PET-OMat-S (machine-learned potential) run on Mg₅HgSe₅Te (P3m1, trigonal) finished: Voigt–Reuss–Hill shear modulus = 14.06 GPa, E_Hill = 37.95 GPa, elastic modulus C11 = 62.84 GPa, elastic modulus C12 = 35.10 GPa, elastic modulus C13 = 29.36 GPa, elastic modulus C33 = 65.46 GPa
PBE run on ordered CdSe₀.₅Te₀.₅ (R3m, rhombohedral) finished: Voigt–Reuss–Hill shear modulus = 13.98 GPa, E_Hill = 37.48 GPa, elastic modulus C11 = 61.34 GPa, elastic modulus C12 = 29.18 GPa, elastic modulus C13 = 26.09 GPa
SevenNet-0 (machine-learned potential) run on Sc₃FeBC₃ (Cm, monoclinic) finished: Voigt–Reuss–Hill shear modulus = 53.19 GPa, E_Hill = 143.1 GPa
Stillinger-Weber (force field) run on Hg3S2Se (P3m1) finished: Voigt–Reuss–Hill shear modulus = 22.19 GPa, E_Hill = 59.52 GPa, elastic modulus C11 = 95.06 GPa, elastic modulus C12 = 48.01 GPa, elastic modulus C13 = 44.28 GPa, elastic modulus C33 = 97.93 GPa
PBE run on β-HgS finished: Voigt–Reuss–Hill shear modulus = 15.46 GPa, E_Hill = 42.12 GPa, elastic modulus C11 = 61.43 GPa, elastic modulus C12 = 45.43 GPa, elastic modulus C44 = 23.99 GPa, Poisson's ratio (Voigt–Reuss–Hill average) = 0.362 [experimental value: C11 = 81.3 GPa (β, 300 K), C12 = 62.2 GPa (cubic), C44 = 26.4 GPa (cubic)]
SevenNet-0 (machine-learned potential) run on sperrylite (PtAs₂) finished: Voigt–Reuss–Hill shear modulus = 26.46 GPa, E_Hill = 74.46 GPa, elastic modulus C11 = 174.9 GPa, elastic modulus C12 = 112.5 GPa, elastic modulus C44 = 23.71 GPa, Poisson's ratio (Voigt–Reuss–Hill average) = 0.407
r2SCAN run on InB₂AlN₄ (P4̄m2, tetragonal) finished: Voigt–Reuss–Hill shear modulus = 144.3 GPa, E_Hill = 362.4 GPa, elastic modulus C11 = 485.1 GPa, elastic modulus C12 = 63.27 GPa, elastic modulus C13 = 165.2 GPa
PET-OMAD-S+D3(BJ) (machine-learned potential) run on Cd3SSeTe (Cc) finished: Voigt–Reuss–Hill shear modulus = 14.22 GPa, E_Hill = 39.24 GPa, highest Γ-point phonon frequency of the simulation cell = 281.1 cm^-1, E − E(Cm order, 71% unlike pairs) = -0.693 meV/atom
SevenNet-0 (machine-learned potential) run on MoCoCu₂ (Amm2, orthorhombic) finished: Voigt–Reuss–Hill shear modulus = 43.98 GPa, E_Hill = 122.1 GPa, Poisson's ratio (Voigt–Reuss–Hill average) = 0.388, polycrystalline P-wave velocity = 5.085 km s⁻¹, transverse sound velocity vt of the polycrystalline aggregate = 2.174 km s⁻¹, Debye temperature ΘD from the average sound velocity = 314.6 K
r2SCAN run on ScNiBi (F-43m), on the lattice of ScNiSb finished: Voigt–Reuss–Hill shear modulus = 71.22 GPa, E_Hill = 180.8 GPa, elastic modulus C11 = 237.3 GPa, elastic modulus C12 = 77.61 GPa, elastic modulus C44 = 65.98 GPa
MACE-MPA-0 (machine-learned potential) run on CdCu₃O₄ (Pm, monoclinic) finished: Voigt–Reuss–Hill shear modulus = 14.70 GPa, E_Hill = 41.14 GPa
MACE-MPA-0 (machine-learned potential) run on GeHf₅N₈ (F4̄3m, cubic) finished: Voigt–Reuss–Hill shear modulus = 94.96 GPa, E_Hill = 246.8 GPa, elastic modulus C11 = 305.2 GPa, elastic modulus C12 = 154.9 GPa, elastic modulus C44 = 111.0 GPa, Poisson's ratio (Voigt–Reuss–Hill average) = 0.299